First-principles data

slab model of the orthorhombic Pca21 HfO2 (011) surface (free-standing, 8 cation layers), polar axis c, with 1 × (O added as a peroxide) on each face per 37 Å² cell by HSE06 on r2SCAN+rVV10 geometries (remark: not checked against measurements; the bare film is only metastable; it may have no barrier to the lower form; only metastable) → ΔIP vs. bare film (bulk VBM reference, mean of both surfaces) 0.23 eV
slab model of the orthorhombic Pca21 Hf0.5Zr0.5O2 (101) surface (free-standing, 6 cation layers), polar axis c, Hf and Zr in alternate planes, with 1 × (OH⁻ added on the positive face and H⁺ added on the negative face) per 37 Å² cell by HSE06 on r2SCAN+rVV10 geometries (remark: not checked against measurements; the bare film is only metastable; sensitive to the arrangement of H) → ΔIP vs. bare film (bulk VBM reference, mean of both surfaces) -0.78 eV
a free-standing (011) film of 8 cation layers cut from polar orthorhombic (Pca21) ZrO2, polar axis c, with 1 HCl taken up on each face per 38 Å² cell by one-shot HSE06 on r2SCAN+rVV10 orbitals and geometries (remark: not checked against measurements; the bare film is only metastable; it may have no barrier to the lower form; sensitive to the arrangement of H; only metastable) → ΔIP vs. bare film (bulk VBM reference, mean of both surfaces) 2.07 eV
a free-standing (0001) film of 4 cation layers cut from hexagonal (P-3m1) La2O3, indexed on a 3.9 × 3.9 × 6.1 Å cell, 2×2 cell, with 3 × (O replaced by NH) on each face per 53 Å² cell by one-shot HSE06 on r2SCAN+rVV10 orbitals and geometries (remark: not checked against measurements; sensitive to the arrangement of H) → ΔIP vs. bare film (bulk VBM reference, mean of both surfaces) -0.22 eV